First-principles data

## MgNi₃Be₂ (P4/mmm, tetragonal)
r²SCAN results
net magnetic moment: 0.00 μB per atom

## KTaO3 (Pm-3m)
r²SCAN+rVV10 results
net magnetic moment: 0.00 μB per atom

## BaMgHg (P4/nmm)
r²SCAN results
net magnetic moment: 0.00 μB per atom

## GeSiO4 (I-4)
GGA-PBEsol results
net magnetic moment: 0.00 μB per atom

## Ag3In(CN)6 (P-31m)
r²SCAN results
net magnetic moment: 0.00 μB per atom

## Ba₂CuAsS (P6₃/mmc, hexagonal)
r²SCAN results
net magnetic moment: 0.00 μB per atom

## Pd₂SbI₂ (R3m, rhombohedral)
GGA-PBE results
net magnetic moment: 0.00 μB per atom

## PdAlGe (F4̄3m, cubic)
r²SCAN results
net magnetic moment: 0.00 μB per atom

## LiZr₃SbTe₃ (P2₁/m, monoclinic)
r²SCAN+rVV10 results
net magnetic moment: 0.00 μB per atom

## PtGe₂Se₄ (P2/m, monoclinic)
r²SCAN results
net magnetic moment: 0.00 μB per atom

## NaMoO3F (Pnma)
HSE results
net magnetic moment: 0.00 μB per atom

## CaPd₇H₂ (Fm3̄m, cubic)
r²SCAN results
net magnetic moment: 0.00 μB per atom

## Rb₆OSe₂ (P3̄m1, trigonal)
HSE06+D3 results
net magnetic moment: 0.00 μB per atom

## Na₃Sc(BO₃)₂ (P3̄m1, trigonal)
r²SCAN results
net magnetic moment: 0.00 μB per atom

## Mg₂PdSb (F4̄3m, cubic)
r²SCAN results
net magnetic moment: 0.00 μB per atom

## ScCrC2 (Pmmn)
GGA-PBEsol results
remark: the magnetic order is undecided
net magnetic moment: 0.13 μB per atom

## ScBH (R3̄m, rhombohedral)
r²SCAN+rVV10 results
net magnetic moment: 0.00 μB per atom

## indium arsenide
r²SCAN+rVV10 results
net magnetic moment: 0.00 μB per atom

## Pb₂(PF₆)F₃ (P321, trigonal)
r²SCAN+rVV10 results
net magnetic moment: 0.00 μB per atom

## Th₃O₄Br₄ (C2/m, monoclinic)
r²SCAN results
net magnetic moment: 0.00 μB per atom

## RaIF (P4/nmm)
r²SCAN results
net magnetic moment: 0.00 μB per atom

## cadmium cyanamide (P6₃/mmc, hexagonal)
r²SCAN results
net magnetic moment: 0.00 μB per atom

## CaSc2GaC (P4/mmm)
r²SCAN results
net magnetic moment: 0.00 μB per atom

## CuGa₅Ti₂O₁₂ (Pbam, orthorhombic)
r²SCAN results
net magnetic moment: 0.00 μB per atom